Simulation summary

Within DFT (r2SCAN), monoclinic strontium cerium molybdenum nitride (SrCeMoN$_{4}$) [P2$_{1}$/m] is found to have an energy above hull of 76 meV/atom, a cohesive energy of 5.45 eV/atom and a density of 5.28 g/cm³.